At the G0W0 from r2SCAN + r2SCAN+rVV10 relaxation energies level, substitutional Sb on the Mo site in 2H-molybdenum ditelluride (P63/mmc, no. 194) (remark: a charge may not be stable; not converged with the cell's size; not checked against measurements) shows an ε(0/1-) − Ev of 0.41 eV and an ε(1-/2-) − Ev of 1.01 eV.
At the r2SCAN meta-GGA level, dissolved Ru in tantalum disilicide (TaSi2) (P6222, no. 180) (Δμi ≤ 0 and vacancy E_f ≥ 0 as the only bounds on the rich limits, no limits from other compounds) (remark: not checked against measurements) shows an activation energy for interstitial diffusion at equilibrium under Ta-rich conditions, referenced to the most stable site of 4.08 eV and an activation energy for interstitial diffusion at equilibrium under Si-rich conditions, referenced to the most stable site of 5.46 eV.
According to r2SCAN+rVV10, bis(ethylcyclopentadienyl)ruthenium adsorbed on a full inhibitor layer of (dimethylamino)trimethylsilane (bound by SiMe3(NMe2) + H* → SiC3H9* + C2H7N; 2.5 per nm²) on α-cristobalite SiO2(101) with 4.9 single silanols per nm² (1.63 nm² cell) has a shortest Ru–H distance between the molecule and an inhibitor (Ru in the molecule, H in the inhibitor) of 3.02 angstrom, a height of the precursor's Ru relative to the undisturbed layer's topmost non-H atom of 2.0 angstrom and a q_Bader of the adsorbed molecule of 0.02 e.
At the r2SCAN+rVV10 on rescaled rev-vdW-DF2 geometries level, N in place of one Ni atom 4.0 Å below the Ni/Si-terminated NiSi(111) surface (axes b < a < c, N relaxes off the site) (remark: the same calculation in rev-vdW-DF2 missed its lab check on pure metals) shows a N_Ni defect formation energy with chemical potentials from gas-phase NH3 minus 3/2 H2 for N and the ferromagnetic elemental solid for Ni of 2.46 eV.
According to r2SCAN with HSE06 band edges + a polaron self-interaction correction, an As interstitial in rutile (titanium dioxide) (at the chemical-potential limit giving the lowest formation energy, Δμ(As) = 0 eV (elemental reference)) (remark: a lower state may be missing; not checked against measurements) has an energy of formation for net charge 0 with the electron chemical potential at the VBM of 5.40 eV.
At the scalar-relativistic CCSD(T) level, a two-atom system of uncharged V and Cr in free space (energies in the center-of-mass system, collision at zero impact parameter, lowest state found) (remark: not checked against measurements) shows a distance of closest approach at 30 eV of 1.077 angstrom, a distance of closest approach at 100 eV of 0.873 angstrom, a distance of closest approach at 300 eV of 0.688 angstrom, a distance of closest approach at 1000 eV of 0.505 angstrom and a distance of closest approach at 3000 eV of 0.3379 angstrom.
At the r2SCAN+rVV10 level, a supported Mo_4 cluster on bare GaN(10-10) (best structure from the search, no reaction with the substrate) (remark: this method missed its lab check; rests on an intact structure that is metastable against reacting with the surface) shows an Eb/n relative to isolated adatoms (positive = attractive) of 1.21 eV, an E_(N−1) + E1 − EN (adsorbed clusters and isolated adatom) of 1.85 eV, a formation energy per atom with respect to bulk metal of 2.17 eV, an energy released per atom on forming the adsorbed cluster from free gas-phase atoms (positive if exothermic) of 3.82 eV and a dissociation energy into adsorbed 2-atom and 2-atom clusters of 1.00 eV.
According to harmonic transition-state theory on rev-vdW-DF2, the reaction Cu(Me-amd)* + H* → Cu* + HMe-amd* on Al-terminated θ-CuAl2(001) (HMe-amd: N,N'-dimethylacetamidine, Me-amd: N,N'-dimethylacetamidinate) (remark: this method missed its lab check on barriers; the surface itself rearranges; only an estimate, as no saddle converged) has a log10 of the site-normalized forward rate constant in s⁻¹ at unit coverages, 200 °C of 0.4, a log10 of the site-normalized forward rate constant in s⁻¹ at unit coverages, 300 °C of 2.5, a log10 of the site-normalized forward rate constant in s⁻¹ at unit coverages, 400 °C of 3.9 and a log10 of the backward rate constant in site⁻¹ s⁻¹ at 300 °C and unit coverages of 4.2.
According to r2SCAN-D4//ωB97X-D3(BJ), the gas-phase dissociative ionization e⁻ + Hf(NH2)2(NMe2)2 → Hf(NH2)2(NMe2)⁺ + NMe2 + 2 e⁻ (remark: not checked against measurements) has a minimum energy thermochemically required for the reaction at 0 K of 9.42 eV.
At the RPBE level, Si at a Σ3(110) twist GB in bcc Mo (area per solute atom of 0.84 nm²) (remark: only its sign in r2SCAN was checked against measurements) shows a solute-induced change in the work of separation per solute atom in the Rice-Wang model, lowest-energy site on either fracture surface (negative = embrittling) of -0.94 eV.
According to r2SCAN meta-GGA, an O atom (bonded to 2 In, 1 Ga and 1 Zn; 2.68 Å from the defect) at interstitial H (charge +1; as a hydroxyl; nearest metals Zn at 2.5 Å, In at 2.7 Å, Ga at 2.8 Å, Ga at 3.0 Å and In at 3.1 Å) in amorphous In-Ga-Zn-O (In:Ga:Zn = 3:1:2) (remark: not checked against measurements; a learned potential made the glass; the structure isn't a minimum in HSE06; without the cell's charged background, about 0.2 eV higher per unit of positive charge; with the core hole its sign may differ) has an initial-state chemical shift of the O 1s binding energy from its mean in the defect-free film of 0.30 eV and an initial-state O 1s core-level binding energy shift relative to the same atom in the defect-free structure of 0.19 eV.
According to r2SCAN meta-GGA, Pd2Al3 (P-3m1) (D513 structure, in tension along [0001], other stresses relaxed) has a lateral strain ε_lat parallel to [2-1-10] at 15% axial extension of -3.9 %, a lateral strain ε_lat parallel to [2-1-10] at 17.5% axial extension of -4.6 %, a lateral strain ε_lat parallel to [2-1-10] at 20% axial extension of -5.3 % and a lateral strain ε_lat parallel to [2-1-10] at 22.5% axial extension of -5.9 %.
According to r2SCAN+rVV10, the etch step (*N)2(*NH)SiF + H2O(g) → (*N)2SiF(OH)···*NH2 (H2O adding across the Si-N back bond (to *NH); biaxially strained by -2%) on β-Si3N4(0001) (NH2: 6.0 nm⁻², NH: 6.0 nm⁻²) (periodic slab with a lateral area of 1.44 nm²) (remark: charges from the smooth valence density) has an atoms-in-molecules charge on the reacting silicon atom in the transition structure of 3.16 e, an atoms-in-molecules charge on the reacting nitrogen atom in the transition structure of -1.93 e, an atoms-in-molecules charge on the reacting oxygen atom in the transition structure of -1.40 e and an atoms-in-molecules charge on the reacting hydrogen atom in the transition structure of 0.58 e.
According to HSE06 hybrid DFT, substitutional Pt on the Hf site in ordered Hf0.5Zr0.5O2 (Pc, no. 7) (spin-polarized, total moment 1 μB at charge state -5 and 0 μB at charge state -6) (remark: it has rearranged away from the named sites; one charge is never the lowest (negative U); an unsure charge correction) has an ε(5-/6-) − Ev of 4.19 eV and an Ec − ε(5-/6-) of 1.43 eV.
At the RPBE//rev-vdW-DF2 level, the reaction C2* → 2 C* on Al/Ir-terminated IrAl(110) (remark: not checked against measurements) shows a reaction energy at infinite separation of the adsorbed species of 1.60 eV.
According to r2SCAN meta-GGA, D022 Al3Hf (I4/mmm) (D022 structure) (remark: not checked against measurements) has a Hf s contribution to the projected density of states at the Fermi level of 1 %, a Hf-p fraction of the projected DOS at the Fermi energy of 1 %, a Hf d-orbital share of the PDOS at EF of 59 %, an Al s contribution to the projected density of states at the Fermi level of 4 %, an Al-p fraction of the projected DOS at the Fermi energy of 33 % and an Al d-orbital share of the PDOS at EF of 2 %.